Simulation summary

At the PBEsol level, SrHgSn in P63mc (-1% uniaxial strain along [0001]) shows a lowest q = 0 optical phonon frequency ν_opt (minus sign if imaginary) of 54.33 cm-1.
According to SevenNet-l3i5 (machine-learned potential), BaPd2Si in #166 has a lowest q = 0 optical phonon frequency ν_opt (minus sign if imaginary) of 52.49 cm-1.
According to PBEsol, Tl2LiIrCl6 in #87 (remark: doubtful) has a lowest q = 0 optical phonon frequency ν_opt (minus sign if imaginary) of -87.91 cm-1.
At the r2SCAN level, ScTaO4 in #109 (lattice parameters set to IrTaO4 values) shows a lowest q = 0 optical phonon frequency ν_opt (minus sign if imaginary) of 94.29 cm-1, a mean high-frequency relative permittivity of 4.766, an isotropically averaged refractive index n(λ → ∞) of 2.183 and an optical birefringence (extraordinary minus ordinary) of 0.064.
At the PBEsol level, Al3GaO4 in #1 (-1.2% strain applied along the [001] axis) shows a lowest q = 0 optical phonon frequency ν_opt (minus sign if imaginary) of 133.7 cm-1, a mean high-frequency relative permittivity of 4.261 and an isotropically averaged refractive index n(λ → ∞) of 2.064.
According to PBEsol, HfZr3Pd2 in #99 (under 2 GPa) has a lowest q = 0 optical phonon frequency ν_opt (minus sign if imaginary) of 73.71 cm-1.
At the SevenNet-l3i5 (machine-learned potential) level, CuZnGe in #216 shows a lowest q = 0 optical phonon frequency ν_opt (minus sign if imaginary) of 123.3 cm-1.
At the HSE06 level, Ga4PAs2Sb in I-4 (-2% uniaxial strain along [110]) shows a lowest q = 0 optical phonon frequency ν_opt (minus sign if imaginary) of 78.30 cm-1.
According to PET-OMAD-S (machine-learned potential), La2Ge2Se in #166 (lattice parameters set to La2Ge2Te values) has a lowest q = 0 optical phonon frequency ν_opt (minus sign if imaginary) of 84.49 cm-1.
At the r2SCAN level, Ta3NbCo4Ge4 in P-43m (+1% uniaxial strain along [110]) shows a lowest q = 0 optical phonon frequency ν_opt (minus sign if imaginary) of 119.4 cm-1.
At the PBEsol level, ZnSe in #156 (lattice parameters set to ZnS values) shows a lowest q = 0 optical phonon frequency ν_opt (minus sign if imaginary) of 18.08 cm-1.
At the SevenNet-0 (machine-learned potential) level, TaNbGe in #69 (+2% [001] uniaxial strain, lateral dimensions fixed) shows a lowest q = 0 optical phonon frequency ν_opt (minus sign if imaginary) of 59.21 cm-1.
According to PBEsol, scheelite-type LuVO4 has a lowest q = 0 optical phonon frequency ν_opt (minus sign if imaginary) of 111.2 cm-1.
According to PBEsol, GaAl2PAs2 in #119 (+1% strain applied along the [001] axis) has a lowest q = 0 optical phonon frequency ν_opt (minus sign if imaginary) of 79.87 cm-1, a κl,avg (300 K) of 28.31 W/m-K, a phonon thermal conductivity perpendicular to the c-axis at 300 K of 31.32 W/m-K and an average lattice thermal conductivity of the isotopically pure crystal at 300 K of 28.71 W/m-K.
According to r2SCAN, TaCoIrAl in #47 (lattice parameters set to TaRuIrAl values) has a lowest q = 0 optical phonon frequency ν_opt (minus sign if imaginary) of 84.33 cm-1.
According to r2SCAN, Cd5HgO6 in #12 has a lowest q = 0 optical phonon frequency ν_opt (minus sign if imaginary) of 83.72 cm-1.
According to BLYP, BaSc2O2 in #139 has a lowest q = 0 optical phonon frequency ν_opt (minus sign if imaginary) of 44.15 cm-1.
At the LDA level, CoAg3C6As6 in #162 (remark: doubtful: it relaxed to a cell whose proportions differ from the given one's by over 8%) shows a lowest q = 0 optical phonon frequency ν_opt (minus sign if imaginary) of -66.17 cm-1, a mean high-frequency relative permittivity of 13.96 and an isotropically averaged refractive index n(λ → ∞) of 3.736.
At the r2SCAN+rVV10 level, Ge2SeTe in #160 (+3% [1-100] uniaxial strain, lateral dimensions fixed) shows a lowest q = 0 optical phonon frequency ν_opt (minus sign if imaginary) of 48.54 cm-1.
According to rigid-ion Morse (force field), LiScSn2O6 in #146 (-1.2% strain applied along the [0001] axis) has a lowest q = 0 optical phonon frequency ν_opt (minus sign if imaginary) of 163.4 cm-1.
At the PET-OMat-S (machine-learned potential) level, InGaAlN3 in P63mc shows a lowest q = 0 optical phonon frequency ν_opt (minus sign if imaginary) of 58.18 cm-1.
According to r2SCAN, AlB4N5 in #160 (+1% equibiaxial strain in (0001)) has a lowest q = 0 optical phonon frequency ν_opt (minus sign if imaginary) of 184.7 cm-1, a κl,avg (300 K) of 160.7 W/m-K, a phonon thermal conductivity perpendicular to the c-axis at 300 K of 205.9 W/m-K and an average lattice thermal conductivity of the isotopically pure crystal at 300 K of 191.5 W/m-K.
At the r2SCAN level, YMnAl2 in #63 shows a lowest q = 0 optical phonon frequency ν_opt (minus sign if imaginary) of 116.8 cm-1.
At the PBEsol level, Zr2VCN2 in Cm shows a lowest q = 0 optical phonon frequency ν_opt (minus sign if imaginary) of 149.2 cm-1.
At the PBEsol level, Cd4Zn3S7 in #160 shows a lowest q = 0 optical phonon frequency ν_opt (minus sign if imaginary) of 25.67 cm-1.
According to r2SCAN, cadmoselite (CdSe) (+1.5% [11-20] uniaxial strain, lateral dimensions fixed) has a lowest q = 0 optical phonon frequency ν_opt (minus sign if imaginary) of 35.14 cm-1.
At the PBEsol level, Au2InZn3 in #115 shows a lowest q = 0 optical phonon frequency ν_opt (minus sign if imaginary) of 40.65 cm-1.
According to HSE06, Sr2CrNbO6 in #12 (under 6 GPa) (remark: not the ground state) has a lowest q = 0 optical phonon frequency ν_opt (minus sign if imaginary) of 40.49 cm-1.
According to SevenNet-0 (machine-learned potential), Ir5Pt in #65 has a lowest q = 0 optical phonon frequency ν_opt (minus sign if imaginary) of 39.47 cm-1.
At the PBEsol level, BaZn3Ga in #107 shows a lowest q = 0 optical phonon frequency ν_opt (minus sign if imaginary) of 59.31 cm-1.
According to PBEsol0, spinel Ni2GeO4 has a lowest q = 0 optical phonon frequency ν_opt (minus sign if imaginary) of 174.0 cm-1.
According to PBEsol, Ta2TiCo9 in P-3m1 (+3% biaxial strain in the (0001) plane) has a lowest q = 0 optical phonon frequency ν_opt (minus sign if imaginary) of 96.22 cm-1.